Crystal & Space group & Theory & Lightness (L*) & CIE 1976 a* coordinate & CIELAB b* (+ yellow, − blue) & CIELAB chroma \\
\hline
Mg$_5$RhIr$_2$ & Pbam & DFT (r2SCAN) & 82 & -1 & 7 & 7 \\
NbZnAl & Imma & DFT (r2SCAN) & 77 & 0.00 & 0.00 & 0.00 \\